B2GP-PLYP-D3(BJ)//ωB97X-D3(BJ) predicts that the gas-phase dissociative ionization e⁻ + SiF2(NEtMe) → SiF(NEtMe)⁺ + F + 2 e⁻ (remark: not checked against measurements) has a thermochemical threshold Eth(0 K) of 13.16 eV.

PBEsol ΔSCF on r2SCAN+rVV10 geometries predicts that an F atom (in F5Mo; bonded to Mo, and to Hf of the surface; one of 3 alike) of the adsorbed product of the step O-H* + MoF6 → O-MoF5* + HF on hydroxyl-covered monoclinic HfO2(-111) with OH densities of 2.3 nm⁻² (terminal) and 2.3 nm⁻² (bridging) (coverage 0.76 per nm²) (remark: its lab check passed, but had no case like this; the product may have lower forms) has a F 1s core-level binding energy (CLBE, from the surface's pre-adsorption vacuum level, aligned to one measured peak) of 689.91 eV.

PBEsol (partly with r2SCAN force constants) + T-matrix predicts that Se on O's site in wurtzite ZnO (P63mc) (neutral) (remark: not checked against measurements) has a resonance frequency for phonon scattering of 1.9 THz.

DFT-HSE06 gives V_O with added Cl near the a-HfO2/a-In2O3 interface (5.4 Å into the amorphous HfO2 from interface 1) (remark: one site in one model; not checked against measurements) a binding energy of Cl relative to a free Cl atom (positive if bound), charge state +1 before and after binding of 4.69 eV.

detailed balance with unit sticking on r2SCAN+rVV10//rev-vdW-DF2 predicts that WI3 adsorbed on W(110) (remark: the same calculation in rev-vdW-DF2 missed its lab check on binding energies; a bond is so stretched that an adsorbate may be little more than its pieces; some starts fell apart, so it may be short-lived) has a desorption rate constant at 200 °C, log10(k/s⁻¹) of -62.5, a desorption rate constant at 300 °C, log10(k/s⁻¹) of -48.4 and a desorption rate constant at 400 °C, log10(k/s⁻¹) of -38.5.

TASK on r2SCAN geometries predicts that the Fd-3m germanium host with phosphorus impurities at 3.12% occupancy of the Ge site (1.4×10²¹ cm⁻³) (periodic array of neutral dopants, at the undoped r2SCAN lattice, no spin-orbit coupling, conduction band edge taken at L) (remark: not checked against measurements; the band edge that is followed isn't the host's outermost in this method) has a computed bandgap of the undoped material of 0.785 eV.

DFT-r2SCAN gives a H interstitial defect adjacent to an O interstitial defect in diamond cubic Si (charge -1, Cs symmetry, local vibrational mode: the highest of 5, mainly a stretch of Si-H) (remark: the neighbours' giving way would lower it by roughly 2%) a 1D anharmonic fundamental frequency along this mode of 1281 cm^-1, an anharmonic v = 0 → 2 transition wavenumber of 2470 cm^-1, an anharmonic fundamental ν01 after H → D isotopic substitution of 936 cm^-1, a ν(H)/ν(D) (anharmonic) of 1.368 and a relative anharmonic correction to the harmonic frequency of -7.2 %.

transition-state theory on HSE06-D3(BJ)//r2SCAN+rVV10 gives the reaction O-H* + Mo(NtBu)2(NMe2)2 → O-Mo(NtBu)2(NMe2)* + HNMe2 (Mo(NtBu)2(NMe2)2 = bis(tert-butylimido)bis(dimethylamido)molybdenum) at a full inhibitor layer of bis(dimethylamino)dimethylsilane (bound by SiMe2(NMe2)2 + H* → SiC4H12N* + C2H7N; 1.8 per nm²) on non-crystalline Al2O3 with 7.2 surface OH groups per square nanometer (1.11 nm² cell, gas at 10 Pa) (remark: not checked against measurements; an unconfirmed saddle; crowded by its periodic images; one patch of a glass that a learned potential made; the separated products may be too high; the slab has a lower form; with estimated vibrations) a log10 of net reaction events per site per second at 150 °C, disregarding competing reactions of -12.8, a log10 of net reaction events per site per second at 250 °C, disregarding competing reactions of -11.6 and a log10 of net reaction events per site per second at 350 °C, disregarding competing reactions of -10.7.

r2SCAN+rVV10 gives wurtzite ZnO doped with 41.7% Mg on the cation sites (stress-free, one quasi-random Zn28Mg20O48 cell) a ρ of 4.555 g cm⁻³, an effective polar phonon frequency normal to the c axis of 452 cm^-1 and a c-axis effective polar phonon wavenumber of 414 cm^-1.

a collision-limit estimate on PBE0-D3(BJ) gives the gas-phase reaction B(NH2)3 → B(NH2)2 + NH2 (remark: not checked against measurements) a log10(k∞,max/s⁻¹) at 200 °C of -37.8, a log10(k∞,max/s⁻¹) at 300 °C of -28.1 and a log10(k∞,max/s⁻¹) at 400 °C of -21.2.

ωB97X-D3(BJ) predicts that the post-reaction complex for the gas-phase ligand metathesis SnCl2 + Al(CH3)3 → Sn(CH3)Cl + Al(CH3)2Cl (singlet) has a Sn–Cl distance (bond broken in the reaction) of 2.60 Å, a Sn-Cl MBO (bond broken on reaction) of 0.50, an Al–C distance (bond broken in the reaction) of 4.03 Å, an Al-C MBO (bond broken on reaction) of 0.00, a Sn-C bond distance (bond that forms during the reaction) of 2.16 Å and a Mayer bond index of the Sn-C bond that the reaction creates of 1.07.

PBEsol ΔSCF on r2SCAN+rVV10 geometries gives a Mo atom (in F5Mo; bonded to 5 F, and to C of the surface) of reacted MoF6 (split into CH3F5Mo (with CH3 from the slab, with no bond to the surface) and F (on Si)) on amorphous SiO2 with 2.1 OSiMe3 and 2.1 OH per nm² (coverage 0.69 per nm²) (remark: its lab check passed, but had no case like this; one small patch, and a learned potential made the glass; the surface is metastable, as it has a lower form; its calibration, in a metal, may not carry over; other products may be lower; less sure, as electrons probably drifted into a level that the hole pulls down; functionals disagree widely; less sure for a transition metal in a compound) a Mo 3d5/2 core-level binding energy (CLBE, from the surface's pre-adsorption vacuum level, aligned to one measured peak) of 238.91 eV.

HSE06-D3//r2SCAN+rVV10 predicts that HfCl4/AlN(10-10), clean surface (coverage 1.08 per nm², intact) (remark: not checked against measurements) has an adsorption energy (negative if bound) of -5.66 eV.

LC-ωPBE-D3(BJ)/SMD//B3LYP-D4 gives the aqueous-phase hydrolysis of the Si-O linkage by H3O⁺ in the Si(OSiH3)2(OCH3)-OSiH3 cluster representing SiO2 (3 further explicit waters, etchant at 1 mol/L, associative path) (remark: this method missed its lab check; the change with temperature is unreliable; probably too high, as the hydronium must stay beside the bond) a common logarithm of the transition-state theory (TST) rate per bond per second in 1 molar etchant at 80 °C of -1.8 and a common logarithm of the transition-state theory (TST) rate per bond per second in 1 molar etchant at 160 °C of -1.0.

rev-vdW-DF2 predicts that an adlayer of CHC on Al-terminated Al3Ti(110) (1.4 nm² cell) (remark: not checked against measurements) has a mean energy of formation per adsorbate from CH4(g) and H2(g) at 0.7 per nm² of 2.94 eV.

rev-vdW-DF2 predicts that Ti substituting for one Sc atom at a depth of 4.9 Å in Al/Sc-terminated Al3Sc(111) has a perpendicular height of titanium measured from the outermost atoms of the clean surface of -4.94 Å, an off-site displacement of Ti of 0.02 Å, a shortest Ti–Al distance of 2.86 Å, a net Bader charge of Ti of 0.84 e and a maximum relaxation distance of any host atom of 0.07 Å.